clean Mo(110) single-crystal surface, ordered monolayer of the carboxylic acid C9H18O2 (R-COOH → RCOO* + ½ H2, R = octyl), molecular coverage 3.58 nm⁻², 1 per periodic cell by r2SCAN+rVV10 on rev-vdW-DF2 geometries (remark: not checked against measurements) => WF of the uncoated surface 4.76 eV
SiIOH bound to the silicon-terminated (10-11) face of hexagonal-phase MoSi2 by r2SCAN+rVV10//rev-vdW-DF2 (remark: the same calculation in rev-vdW-DF2 missed its lab check) => formation energy relative to H2O(g), SiH4(g), HI(g) and H2(g) -2.82 eV
Si-terminated CoSi2(111)/Ru(0001) coincidence interface containing interstitial N, areal solute density 1/0.86 nm⁻², commensurate 7:13 surface cells, θ = 5.2°, ε(Ru) = 2%, 2% by RPBE (remark: not checked against measurements; an idealized interface, with no sites tried inside the Ru) => ΔE_seg for the preferred segregation site, vs an interstitial site in bulk CoSi2 (<0 = bound) -0.79 eV
dissociative ionization of gaseous Ru(CO)2(PH3) by electron impact to give Ru(CO)(PH3) + CO⁺ + 2 e⁻ by ωB97M-V//ωB97X-D3(BJ) (remark: not checked against measurements; a ground state's spin is unsure) => thermochemical threshold at 0 K 15.86 eV
rutile SnO2, substitutional aluminum impurity at the tin site, charge +1, spin 1, about C1 symmetry, nucleus: Sn with 6 O at 2.06 to 2.11 Å, 3.64 Å from the atom with the most spin, mean of 2 alike by PBEsol on HSE06 geometries (remark: not a gapped ground state in this method; the isotropic part lacks core polarization) => a_iso(¹¹⁹Sn) 24.9 MHz, anisotropic ¹¹⁹Sn hyperfine coupling constant b (A∥ = a + 2b) 0.30 MHz
beta-Si3N4, carbon–vacancy complex (C_N–V_N), Q = +2 e, one N site with CN = 3, d(N–Si) = 1.73 Å, the other with CN = 3, d(N–Si) = 1.73–1.74 Å by DFT-r2SCAN => mean Bader charge on 2 N atoms at 3.6 Å from the defect centre -2.31 e, mean Bader charge on 2 N atoms at 3.7 Å from the defect centre -2.29 e, QTAIM charge of a single Si atom 3.7 Å away from the defect centre 2.96 e, mean Bader charge on 4 N atoms at 4.1 Å from the defect centre -2.30 e
gas-phase reaction GaH3 + NH3 → GaH2(NH2) + H2 by ωB97M-V//PBE0-D3(BJ) (remark: not checked against measurements; the barrier from the reactants' complex may be much higher) => ΔH‡ (298 K), one step, relative to separated reactants 66.0 kJ mol⁻¹, Gibbs free energy of activation at 298 K and 1 bar (one step, relative to separated reactants) 106 kJ mol⁻¹, Gibbs free energy of activation at 500 K and 1 bar (one step, relative to separated reactants) 133 kJ mol⁻¹, Gibbs free energy of activation at 700 K and 1 bar (one step, relative to separated reactants) 159 kJ mol⁻¹
reaction Rh(CH2CHCH2)(CO)2(g) + 2 N2O(g) → Rh(s) + CO2(g) + C2H2(g) + 2 CO(g) + 3/2 H2(g) + 2 N2(g) by ωB97M-V with measured sublimation enthalpies (remark: this method missed its lab check) => ΔH(298 K) of reaction -4.00 eV
reaction CO* → C* + O* on Ni-terminated δ-Ni2Si(100) (axes b < a < c) by rev-vdW-DF2 (remark: this method missed its lab check; the surface itself rearranges; a much lower path may exist) => activation energy (E_a) relative to the adsorbed reactant state 2.29 eV, transition-state energy referenced to the vapor-phase reactant 0.45 eV
pristine RuAl(110), surface Ru atom (bonded to 6 Al and 4 Ru, and to F of the adsorbate; level with the adsorbate-free surface's top heavy atom) beside reacted ClF3 (split into Cl (on Al and Ru), F (on Al and Ru) and 2 × F (on Al)), adsorbed at a surface density of 1.00 × 10¹⁴ per cm² by r2SCAN+rVV10 (remark: other products may be lower) => d_min(Ru–Al) 2.48 Å, Ru-Al bond length (max) 2.75 Å, shortest Ru-Ru bond distance 2.71 Å, longest Ru–Ru bond length 3.22 Å, interatomic distance of the Ru-F bond (substrate to adsorbate) 2.43 Å
titanium carbide Ti2C in Fd-3m, cubic, r2SCAN-relaxed structure by HSE06 + Boltzmann transport with a constant mean free path (remark: the same calculation in r2SCAN missed its lab check) => ordinary R_H (295 K, B → 0) -1.13 ×10⁻¹⁰ m³/C
C2/m β-Ga2O3 as a free-standing (100) film of 6 cation layers, indices based on a 12.2 × 3.0 × 5.8 Å unit cell, 2×1 supercell, coverage of 4 H2O per 35 Å² on each side by r2SCAN+rVV10 (remark: this method missed its lab check) => surface energy γ (mean of both faces, relative to the crystal and free H2O at 0 K) -0.67 J/m^2, mean H2O uptake energy per molecule, relative to the adsorbate-free film (negative if downhill) -0.858 eV